| crystal | theory | remark | reaction energy (electronic) [eV] | thermodynamic driving force as ΔG of reaction at 200 °C, each gas at 1 bar [eV] | thermodynamic driving force as ΔG of reaction at 300 °C, each gas at 1 bar [eV] | thermodynamic driving force as ΔG of reaction at 400 °C, each gas at 1 bar [eV] |
|---|---|---|---|---|---|---|
| reaction Mo((CH3)3CN)2Cl2(g) + 2 Zn(C2H5)2(g) → Mo(s) + 2 Zn(C2H5)Cl(g) + 2 CH3C(CH2)CH3(g) + 2 C2H4(g) + 2 H2(g) + N2(g) | r²SCAN+rVV10//rev-vdW-DF2 | this method missed its lab check, putting depositions too far uphill | 3.03 | -1.79 | -2.65 | -3.51 |